First-principles data

Q: What does rev-vdW-DF2 give for atomic H adsorbed on Ru(0001) precovered with 2.0 tmm per nm² (1.02 nm² cell, tmm: trimethylenemethane)?
A: The q$_{Bader}$(ads) is -0.27 e, the ΔΦ$_{ads}$ is 0.00 eV and the ω$_{max}$ of the adsorbate (harmonic) is 1096 cm⁻¹.